HfY2N2 (C2/m)
functional: r2SCAN+D3(BJ)
density of states within about 0.4 eV of the Fermi level: 0.560 states/eV per atom
highest zone-centre vibration of the computed cell: 497.9 cm⁻¹

VS2 (R-3m)
functional: r2SCAN+D3(BJ)-ATM
density of states within about 0.4 eV of the Fermi level: 0.531 states/eV per atom
spin polarisation near the Fermi level: 62.18 %
largest spin moment on one atom: 1.058 μB

In2Ge2ScGaTe6 (C2)
functional: DFT-PBEsol
density of states within about 0.4 eV of the Fermi level: 0.333 states/eV per atom

TiTa2Si3C6 (P3m1), under +3.6% shear between [0001] and [11-20]
functional: HISS
density of states within about 0.4 eV of the Fermi level: 0.229 states/eV per atom
energy relative to the unstrained cell: 2.805 meV/atom
shear stress: 2.332 GPa

AlHf2C (C2/m)
functional: DFT (r2SCAN)
density of states within about 0.4 eV of the Fermi level: 0.283 states/eV per atom
highest zone-centre vibration of the computed cell: 630.1 cm⁻¹

SiSeSF5 (Cm)
functional: rVV10
density of states within about 0.4 eV of the Fermi level: 0.156 states/eV per atom
shear modulus (Hill average): 17.42 GPa
Young's modulus (Hill average): 45.10 GPa
highest zone-centre vibration of the computed cell: 777.1 cm⁻¹
Poisson's ratio (Hill average): 0.294

MgCr2O5 (Cmcm), on the lattice of MgV2O5
functional: PBEsol+U
density of states within about 0.4 eV of the Fermi level: 0.289 states/eV per atom
spin polarisation near the Fermi level: 100 %
largest spin moment on one atom: 1.777 μB

TiIrRhSn (I-4m2)
functional: optB86b-vdW
density of states within about 0.4 eV of the Fermi level: 0.567 states/eV per atom